Q: What does DFT-PBEsol give for rhombohedral B5AlN4P2 (R3) (biaxial ε∥ = +1%, (0001) plane)?
A: The harmonic mean of the directional hole effective masses is 0.624 mₑ, the E_strain is 2.602 meV atom⁻¹ and the ⟨σ∥⟩ (tension positive) is 4.380 GPa.